{"formula": "TiZrO4", "sg": "R-3m", "case": "at 3 GPa", "xc": "GGA-PBEsol", "hole mass (harmonic mean over directions) [m_e]": 0.639}
{"formula": "orthorhombic SnSi2CGe2", "sg": "Imm2", "xc": "GGA-PBE", "volume [Å³ per atom]": 19.9}
{"formula": "tetragonal Hg4SeTe3", "sg": "P-4m2", "xc": "GGA-PBE", "elastic constant C44 [GPa]": 17.54, "Poisson's ratio (Hill average)": 0.346, "longitudinal speed of sound in a polycrystal [km/s]": 2.660, "transverse speed of sound in a polycrystal [km/s]": 1.290, "elastic Debye temperature [K]": 131.0}
{"formula": "rhombohedral SnPbTe2", "sg": "R-3m", "xc": "SevenNet-0 (machine-learned potential)", "volume [Å³ per atom]": 34.1}